First-principles data

DFT-PBEsol run on tetragonal (P42/nmc) ZrO2 with Ta on 12.5% of the cation sites and compensating vacancies on 3.12% of the cation sites, stress-free, one quasi-random Zr27Ta4O64 cell (remark: not checked against measurements) finished: shortest edge of the pseudocubic cell = 5.060 Å, middle edge of the pseudocubic cell = 5.068 Å, longest edge of the pseudocubic cell = 5.181 Å
DFT (r2SCAN) run on tetragonal ZrO2:Ti (P42/nmc, Ti at 12.5% of cations), lattice-matched to the polar phase's (111) plane under +2% biaxial strain, own minimum-energy orientation, cation disorder from a single Zr28Ti4O64 SQS (remark: not checked against measurements; the tetragonal cell is distorted, and is tetragonal only on average) finished: shortest edge of the pseudocubic cell = 5.072 Å, middle edge of the pseudocubic cell = 5.103 Å, longest edge of the pseudocubic cell = 5.314 Å
r2SCAN+rVV10 run on antipolar Pbca phase of ZrO2 with Sc substituted on 6.25% of the cation sites and 1.56% of the O sites vacant for charge compensation, lattice-matched to the polar phase's (111) plane under +1% biaxial strain, own minimum-energy orientation, cation disorder from a single Zr30Sc2O63 SQS (remark: not checked against measurements) finished: shortest edge of the pseudocubic cell = 5.058 Å, middle edge of the pseudocubic cell = 5.122 Å, longest edge of the pseudocubic cell = 5.270 Å
DFT (r2SCAN) run on Ti-doped antipolar orthorhombic Pbca Hf0.5Zr0.5O2 with 12.5% of the cation sites occupied by Ti, zero external stress, random alloy modelled by one Hf14Zr14Ti4O64 SQS (remark: not checked against measurements) finished: shortest edge of the pseudocubic cell = 4.985 Å, middle edge of the pseudocubic cell = 5.050 Å, longest edge of the pseudocubic cell = 5.214 Å
r2SCAN+rVV10 run on antipolar orthorhombic (Pbca) HfO2 with Al on 6.25% of the cation sites and compensating vacancies on 1.56% of the O sites, clamped to the polar phase's (111) plane at +3% biaxial strain, in its own lowest orientation, one quasi-random Hf30Al2O63 cell (remark: not checked against measurements) finished: shortest edge of the pseudocubic cell = 5.055 Å, middle edge of the pseudocubic cell = 5.073 Å, longest edge of the pseudocubic cell = 5.267 Å
DFT (LDA) run on ZrO2 in the tetragonal P42/nmc phase with 6.25% gallium and 6.25% tantalum substitution on the cation sublattice, zero external stress, random alloy modelled by one Zr28Ga2Ta2O64 SQS (remark: not checked against measurements) finished: shortest edge of the pseudocubic cell = 5.011 Å, middle edge of the pseudocubic cell = 5.019 Å, longest edge of the pseudocubic cell = 5.128 Å
DFT (LDA) run on Ce-substituted Pca2₁ HfO2, 6.25% of cation sites, lattice-matched to the polar phase's (111) plane under 0% biaxial strain, own minimum-energy orientation, cation disorder from a single Hf30Ce2O64 SQS (remark: not checked against measurements) finished: shortest edge of the pseudocubic cell = 5.011 Å, middle edge of the pseudocubic cell = 5.031 Å, longest edge of the pseudocubic cell = 5.196 Å
r2SCAN+rVV10 run on polar orthorhombic (Pca21) ZrO2 with Y on 6.25% of the cation sites and Ta on 6.25% of the cation sites, clamped to the polar phase's (001) plane at +2% biaxial strain, in its own lowest orientation, one quasi-random Zr28Y2Ta2O64 cell (remark: not checked against measurements) finished: shortest edge of the pseudocubic cell = 5.009 Å, middle edge of the pseudocubic cell = 5.170 Å, longest edge of the pseudocubic cell = 5.379 Å
r2SCAN+rVV10 run on tetragonal (P42/nmc) ZrO2 with Ce on 25% of the cation sites, stress-free, one quasi-random Zr24Ce8O64 cell finished: shortest edge of the pseudocubic cell = 5.170 Å, middle edge of the pseudocubic cell = 5.176 Å, longest edge of the pseudocubic cell = 5.263 Å
hybrid DFT (HSE06) run on Sm-doped m-HfO2 (P21/c), 12.5 cat% Sm, with 3.12% compensating O vacancies, zero external stress, random alloy modelled by one Hf28Sm4O62 SQS (remark: not checked against measurements) finished: shortest edge of the pseudocubic cell = 5.186 Å, middle edge of the pseudocubic cell = 5.217 Å, longest edge of the pseudocubic cell = 5.341 Å
r2SCAN+rVV10 run on tetragonal Hf0.5Zr0.5O2 in P42/nmc with non-compensating O vacancies at 1.56% of the O sites, lattice-matched to the polar phase's (111) plane under +2% biaxial strain, own minimum-energy orientation, cation disorder from a single Hf16Zr16O63 SQS (remark: not checked against measurements; the tetragonal cell is distorted, and is tetragonal only on average) finished: shortest edge of the pseudocubic cell = 5.092 Å, middle edge of the pseudocubic cell = 5.095 Å, longest edge of the pseudocubic cell = 5.235 Å
DFT (r2SCAN) run on P42/nmc-phase HfO2 whose cation sites are 18.8% Sm and whose O sites are 4.69% vacant, the vacancies compensating the dopant, zero external stress, random alloy modelled by one Hf26Sm6O61 SQS (remark: not checked against measurements; the tetragonal cell is distorted, and is tetragonal only on average; nearer to cubic than to tetragonal) finished: shortest edge of the pseudocubic cell = 5.150 Å, middle edge of the pseudocubic cell = 5.161 Å, longest edge of the pseudocubic cell = 5.180 Å
DFT (r2SCAN) run on monoclinic (P21/c) ZrO2 with Ge on 6.25% of the cation sites, clamped to the polar phase's (001) plane at -1% biaxial strain, in its own lowest orientation, one quasi-random Zr30Ge2O64 cell (remark: not checked against measurements) finished: shortest edge of the pseudocubic cell = 5.003 Å, middle edge of the pseudocubic cell = 5.265 Å, longest edge of the pseudocubic cell = 5.341 Å
DFT (r2SCAN) run on Ba-doped orthorhombic Pbcn HfO2 with 3.12% of cation sites doped and charge-compensating O vacancies on 1.56% of O sites, lattice-matched to the polar phase's (001) plane under 0% biaxial strain, own minimum-energy orientation, cation disorder from a single Hf31BaO63 SQS (remark: not checked against measurements) finished: shortest edge of the pseudocubic cell = 5.033 Å, middle edge of the pseudocubic cell = 5.269 Å, longest edge of the pseudocubic cell = 5.646 Å
DFT (LDA) run on antipolar Pbca phase of Hf0.5Zr0.5O2 with Al substituted on 6.25% of the cation sites and 1.56% of the O sites vacant for charge compensation, lattice-matched to the polar phase's (001) plane under +3% biaxial strain, own minimum-energy orientation, cation disorder from a single Hf15Zr15Al2O63 SQS (remark: not checked against measurements) finished: shortest edge of the pseudocubic cell = 4.830 Å, middle edge of the pseudocubic cell = 5.127 Å, longest edge of the pseudocubic cell = 5.334 Å
r2SCAN+rVV10 run on P42/nmc-phase Hf0.5Zr0.5O2 whose cation sites are 18.8% Dy and whose O sites are 4.69% vacant, the vacancies compensating the dopant, zero external stress, random alloy modelled by one Hf13Zr13Dy6O61 SQS (remark: not checked against measurements; the tetragonal cell is distorted, and is tetragonal only on average; nearer to cubic than to tetragonal) finished: shortest edge of the pseudocubic cell = 5.130 Å, middle edge of the pseudocubic cell = 5.140 Å, longest edge of the pseudocubic cell = 5.141 Å
hybrid DFT (HSE06) run on tetragonal Hf0.5Zr0.5O2:Ge (P42/nmc, Ge at 6.25% of cations), zero external stress, random alloy modelled by one Hf15Zr15Ge2O64 SQS (remark: not checked against measurements; the tetragonal cell is distorted, and is tetragonal only on average) finished: shortest edge of the pseudocubic cell = 5.055 Å, middle edge of the pseudocubic cell = 5.066 Å, longest edge of the pseudocubic cell = 5.211 Å
DFT-PBEsol run on antipolar Pbca phase of ZrO2 with Bi substituted on 18.8% of the cation sites and 4.69% of the O sites vacant for charge compensation, zero external stress, random alloy modelled by one Zr26Bi6O61 SQS (remark: not checked against measurements) finished: shortest edge of the pseudocubic cell = 5.072 Å, middle edge of the pseudocubic cell = 5.166 Å, longest edge of the pseudocubic cell = 5.329 Å
DFT-PBEsol run on (Ga, Nb):ZrO2, antipolar orthorhombic Pbca, Ga/(all cations) = 12.5%, Nb/(all cations) = 12.5%, zero external stress, random alloy modelled by one Zr24Ga4Nb4O64 SQS (remark: not checked against measurements) finished: shortest edge of the pseudocubic cell = 4.970 Å, middle edge of the pseudocubic cell = 5.030 Å, longest edge of the pseudocubic cell = 5.195 Å
DFT (LDA) run on tetragonal ZrO2:C (P42/nmc, C at 6.25% of cations), zero external stress, random alloy modelled by one Zr30C2O64 SQS (remark: not checked against measurements; the tetragonal cell is distorted, and is tetragonal only on average) finished: shortest edge of the pseudocubic cell = 5.050 Å, middle edge of the pseudocubic cell = 5.053 Å, longest edge of the pseudocubic cell = 5.127 Å
DFT (r2SCAN) run on Ti:HfO2 in the non-polar Pbcn phase, 6.25% Ti on cation sites, lattice-matched to the polar phase's (111) plane under +3% biaxial strain, own minimum-energy orientation, cation disorder from a single Hf30Ti2O64 SQS (remark: not checked against measurements) finished: shortest edge of the pseudocubic cell = 4.986 Å, middle edge of the pseudocubic cell = 5.196 Å, longest edge of the pseudocubic cell = 5.586 Å
r2SCAN+rVV10 run on HfO2:Te (6.25 cat%) in the monoclinic P21/c phase, zero external stress, random alloy modelled by one Hf30Te2O64 SQS (remark: not checked against measurements) finished: shortest edge of the pseudocubic cell = 5.117 Å, middle edge of the pseudocubic cell = 5.184 Å, longest edge of the pseudocubic cell = 5.301 Å
DFT (LDA) run on P21/c-phase ZrO2 doped with aluminum (6.25% of cations), with oxygen vacancies on 1.56% of oxygen sites for charge compensation and on another 3.12% without compensation, zero external stress, random alloy modelled by one Zr30Al2O61 SQS (remark: not checked against measurements) finished: shortest edge of the pseudocubic cell = 5.069 Å, middle edge of the pseudocubic cell = 5.148 Å, longest edge of the pseudocubic cell = 5.209 Å
DFT-PBEsol run on Lu-Ta co-doped Pbcn HfO2 (6.25 cat.% Lu, 6.25 cat.% Ta), zero external stress, random alloy modelled by one Hf28Lu2Ta2O64 SQS (remark: not checked against measurements) finished: shortest edge of the pseudocubic cell = 4.908 Å, middle edge of the pseudocubic cell = 5.204 Å, longest edge of the pseudocubic cell = 5.723 Å
DFT (r2SCAN) run on antipolar Pbca phase of ZrO2 with Y substituted on 12.5% of the cation sites and 3.12% of the O sites vacant for charge compensation, zero external stress, random alloy modelled by one Zr28Y4O62 SQS finished: shortest edge of the pseudocubic cell = 5.095 Å, middle edge of the pseudocubic cell = 5.157 Å, longest edge of the pseudocubic cell = 5.283 Å
DFT (LDA) run on monoclinic (P21/c) ZrO2 with Y on 6.25% of the cation sites and compensating vacancies on 1.56% of the O sites, stress-free, one quasi-random Zr30Y2O63 cell finished: shortest edge of the pseudocubic cell = 5.121 Å, middle edge of the pseudocubic cell = 5.182 Å, longest edge of the pseudocubic cell = 5.268 Å
r2SCAN+rVV10 run on tetragonal (P42/nmc) ZrO2 with B on 12.5% of the cation sites and compensating vacancies on 3.12% of the O sites, stress-free, one quasi-random Zr28B4O62 cell (remark: not checked against measurements; the tetragonal cell is distorted, and is tetragonal only on average) finished: shortest edge of the pseudocubic cell = 4.991 Å, middle edge of the pseudocubic cell = 5.057 Å, longest edge of the pseudocubic cell = 5.254 Å
DFT (LDA) run on monoclinic (P21/c) HfO2 with Zr on 25% of the cation sites, with the dopants filling adjacent cation planes in turn, normal to the polar phase's a axis, stress-free, Hf24Zr8O64 cell finished: shortest edge of the pseudocubic cell = 5.057 Å, middle edge of the pseudocubic cell = 5.152 Å, longest edge of the pseudocubic cell = 5.220 Å
DFT (LDA) run on P21/c-phase Hf0.5Zr0.5O2 doped with lanthanum (6.25% of cations), with oxygen vacancies on 1.56% of oxygen sites for charge compensation and on another 3.12% without compensation, zero external stress, random alloy modelled by one Hf15Zr15La2O61 SQS (remark: not checked against measurements) finished: shortest edge of the pseudocubic cell = 5.071 Å, middle edge of the pseudocubic cell = 5.196 Å, longest edge of the pseudocubic cell = 5.217 Å
DFT (r2SCAN) run on antipolar Pbca phase of Hf0.5Zr0.5O2 with Sc substituted on 6.25% of the cation sites and 1.56% of the O sites vacant for charge compensation, lattice-matched to the polar phase's (001) plane under +1% biaxial strain, own minimum-energy orientation, cation disorder from a single Hf15Zr15Sc2O63 SQS (remark: not checked against measurements) finished: shortest edge of the pseudocubic cell = 4.995 Å, middle edge of the pseudocubic cell = 5.101 Å, longest edge of the pseudocubic cell = 5.309 Å
DFT-PBEsol run on antipolar orthorhombic (Pbca) Hf0.5Zr0.5O2 with La on 6.25% of the cation sites and compensating vacancies on 1.56% of the O sites, clamped to the polar phase's (111) plane at -1% biaxial strain, in its own lowest orientation, one quasi-random Hf15Zr15La2O63 cell (remark: not checked against measurements) finished: shortest edge of the pseudocubic cell = 5.018 Å, middle edge of the pseudocubic cell = 5.079 Å, longest edge of the pseudocubic cell = 5.244 Å
DFT (LDA) run on Al-substituted Pbca ZrO2 (6.25% of cation sites) carrying both compensating (1.56%) and uncompensated (1.56%) vacancies on the O sublattice, zero external stress, random alloy modelled by one Zr30Al2O62 SQS (remark: not checked against measurements) finished: shortest edge of the pseudocubic cell = 4.976 Å, middle edge of the pseudocubic cell = 5.015 Å, longest edge of the pseudocubic cell = 5.172 Å